{"formula": "Cu2C5NH4SBr", "sg": "Pc, monoclinic", "xc": "r2SCAN shifted to the HSE06 gap", "zero-frequency electronic refractive index": 2.05, "optical dielectric constant": 4.22, "index of refraction at 589 nm": 2.18, "long-wavelength Δn": 0.314, "birefringence Δn at 589 nm": 0.406, "V_d": 9.3}
{"formula": "Sr2LaPd4Sn3", "sg": "P-4m2", "xc": "DFT-r2SCAN", "average QTAIM atomic volume of Sr [Å³]": 20.6, "average QTAIM atomic volume of La [Å³]": 23.5, "average QTAIM atomic volume of Pd [Å³]": 26.1, "average QTAIM atomic volume of Sn [Å³]": 26.7}
{"formula": "Ba-Zn-Al-Sn compound Ba2Zn3AlSn4", "sg": "P-4m2, tetragonal", "xc": "DFT-r2SCAN", "real part of the dielectric constant at a wavelength of 633 nm": 4.6, "imaginary part of the dielectric function at 633 nm": 26}
{"formula": "Hf-Mn-Ga compound Hf3Mn2Ga", "sg": "P4/mmm, tetragonal", "xc": "DFT-r2SCAN", "density of states at the Fermi energy [per eV per atom]": 0.49}